Calculated properties

Within PBEsol+D3(BJ), Cd$_2$GeSe$_4$ (Fmm2, orthorhombic) (remark: doubtful: it includes the strain energy of another functional's geometry) is found to have an E − E(I$\bar{4}$ ordering) of 34.33 meV per atom.
Within GFN1-xTB (tight binding), B$_3$N$_2$P (Fmm2, orthorhombic) is found to have a mean atomic volume of 11.6 Å³ per atom.
Within PBEsol, Ba$_2$AlSiP (P2$_1$/m, monoclinic) is found to have a bulk modulus K of 24 GPa.
Within N12, MnTiVS4 (Cm) is found to have a near-Fermi-level density of states (DOS, window half-width ≈ 0.2 eV) of 0.478 states/eV per atom, a near-E$_F$ spin polarization of -11.55 % and a maximum spin magnetic moment on a single atom of 1.335 Bohr magnetons.
TaCoNiGa (P4/nmm) was studied in HSE06, where its magnetic moment equals 0.37 μ_B/atom.
Within rev-vdW-DF2, HfSnSe2Te2 (Pm) (-1% biaxial strain in the (001) plane) is found to have a mean atomic volume of 29.0 Å³ per atom.
Within PBEsol+DMFT, Co$_2$AuCuSn$_4$ (P$\bar{3}$m1, trigonal) is found to have a largest persistent d-electron local moment in the paramagnet of 0.185 Bohr magnetons, a largest equal-time local magnetic moment of any d shell of 1.364 Bohr magnetons and a mass enhancement factor of 1.275.
Within DD-r2SCANH, C$_5$H$_5$N$_3$S (P$\bar{1}$, triclinic) is found to have a calculated bandgap energy of 4.49 eV.
Zn$_7$Cu (Fmmm, orthorhombic) was studied in r²SCAN (remark: doubtful: the k-mesh, or the interpolation on it, may be too coarse), where its near-Fermi-level density of states (DOS, window half-width ≈ 0.2 eV) equals 0.288 states/eV per atom.
Cd$_2$PbSiBi$_4$ (I$\bar{4}$2m, tetragonal) was studied in GAM, where its near-Fermi-level density of states (DOS, window half-width ≈ 0.2 eV) equals 0.354 states/eV per atom.
C7H5NS5 (P-1) (-1.5% uniaxial strain along [100], other dimensions held) was studied in r2SCAN+D4, where its directional harmonic mean hole mass ⟨1/m$_h$*⟩⁻¹ equals 1.461 m_0.
Within PBEsol, KAuCl₄ (P2₁/c, No. 14) is found to have a directional harmonic mean hole mass ⟨1/m$_h$*⟩⁻¹ of 2.621 m_0.
Within r²SCAN, Ni$_2$AgS$_4$ (P2/m, monoclinic) (at p = 3 GPa) is found to have a mean atomic volume of 16.5 Å³ per atom.
Within MACE-MPA-0 (machine-learned potential), LiAgAl$_2$Se$_4$ (I$\bar{4}$, tetragonal) is found to have a lowest optical-branch frequency at the BZ center (negative for an imaginary mode) of 42.85 cm^-1.
MnSe (P-3m1) (+2% biaxial strain in the (0001) plane) was studied in mTASK, where its magnetic moment equals 0.00 μ_B/atom.
A sheet of GeSb2Te4 (-2% uniaxial strain along a shortest lattice vector) was studied in PBEsol (remark: doubtful), where its electron affinity equals 4.63 eV.